DFT results

Task: estimate the harmonic transition-state theory on optB88-vdW//rev-vdW-DF2 result for the reaction Rh(CH2CHCHCH2)(Cp)* + O* → Rh(CH2CHCCH2)(Cp)* + OH* on Rh(111) precovered with 10.2 O per nm² (supercell area of 1.57 nm²) (remark: the same calculation in rev-vdW-DF2 missed its lab check on clean surfaces' barriers; an adsorbate's ring lies on the surface, and has nearly left its metal; the barrier may be too high, as the path starts above the reactants' lowest state; may be too fast, as any rise to the separated fragments isn't counted).
Answer: log10 of the forward rate constant in s⁻¹ (200 °C, per site at unit coverages) -4.5, log10 of the forward rate constant in s⁻¹ (300 °C, per site at unit coverages) -1.3 and log10 of the forward rate constant in s⁻¹ (400 °C, per site at unit coverages) 1.0

Q: What does harmonic transition-state theory on optB88-vdW//rev-vdW-DF2 give for the reaction HCOOH* → HCO* + OH* on Ru(10-15) precovered with 5.9 C2H5 per nm² (1.35 nm² cell) (remark: the same calculation in rev-vdW-DF2 missed its lab check on clean surfaces' barriers; the layer rearranges into a higher form than its reference, and a lower one may exist; the layer has a lower arrangement that the search missed; the barrier may be too high, as the path starts above the reactants' lowest state; the search may have missed a lower arrangement of the layer)?
A: The log10 of the forward rate constant in s⁻¹ (200 °C) is 6.3, the log10 of the forward rate constant in s⁻¹ (300 °C) is 7.3 and the log10 of the forward rate constant in s⁻¹ (400 °C) is 7.9.

Task: estimate the harmonic transition-state theory on rev-vdW-DF2 result for the reaction cyclo[CCH2CH2CCHCH2CHCH]* + O* → cyclo[CCCH2CH2CCHCH2CH]* + OH* on Ir(100) (remark: this method missed its lab check on barriers).
Answer: log10 of the forward rate constant in s⁻¹ (200 °C, per site at unit coverages) 4.1, log10 of the forward rate constant in s⁻¹ (300 °C, per site at unit coverages) 5.8, log10 of the forward rate constant in s⁻¹ (400 °C, per site at unit coverages) 6.9 and log10 of the backward rate constant in s⁻¹ (300 °C, per site at unit coverages) 1.8

Q: What does harmonic transition-state theory on rev-vdW-DF2 give for the reaction Mo(acac)3* → Mo(CH3C(O)CC(CH3)O)(acac)2* + H* on Mo(110) precovered with 3.4 C2H5 per nm² (1.75 nm² cell, acac: acetylacetonate) (remark: this method missed its lab check on clean surfaces' barriers; may be too fast, as any rise to the separated fragments isn't counted)?
A: The log10 of the forward rate constant in s⁻¹ (200 °C) is 12.0, the log10 of the forward rate constant in s⁻¹ (300 °C) is 12.3, the log10 of the forward rate constant in s⁻¹ (400 °C) is 12.4 and the log10 of the reaction probability per collision from the gas (300 °C, if the layer doesn't block it) is 0.0.

Q: What does harmonic transition-state theory on RPBE//rev-vdW-DF2 give for H elimination from adsorbed cyclo[CCCHCHCHCH] to cyclo[CCCCHCHCH]* and H* on the C54-TiSi2(131) surface terminated by both Si and Ti (axes a < b < c)?
A: The log10 of the forward rate constant in s⁻¹ (200 °C) is -0.5, the log10 of the forward rate constant in s⁻¹ (300 °C) is 1.9, the log10 of the forward rate constant in s⁻¹ (400 °C) is 3.6 and the log10 of the backward rate constant in s⁻¹ (300 °C, per site at unit coverages) is 5.8.

Task: estimate the harmonic transition-state theory on r²SCAN+rVV10//rev-vdW-DF2 result for C2H5(ads) → CH3(ads) + CH2(ads) on Al/Cu-terminated θ CuAl2(101) (remark: the same calculation in rev-vdW-DF2 missed its lab check on barriers).
Answer: log10 of the forward rate constant in s⁻¹ (200 °C) -7.9, log10 of the forward rate constant in s⁻¹ (300 °C) -4.2, log10 of the forward rate constant in s⁻¹ (400 °C) -1.6 and log10 of the backward rate constant in s⁻¹ (300 °C, per site at unit coverages) -2.7

Q: What does harmonic transition-state theory on r²SCAN+rVV10//rev-vdW-DF2 give for CH2C(O)CHC(CH)O* → CH2CCHC(CH)O* + O* on Al/Ru-terminated RuAl(110) (remark: the same calculation in rev-vdW-DF2 missed its lab check on barriers; the slab's lower magnetic state isn't used)?
A: The log10 of the forward rate constant in s⁻¹ (200 °C) is 5.2, the log10 of the forward rate constant in s⁻¹ (300 °C) is 6.5, the log10 of the forward rate constant in s⁻¹ (400 °C) is 7.5 and the log10 of the backward rate constant in s⁻¹ (300 °C, per site at unit coverages) is 2.3.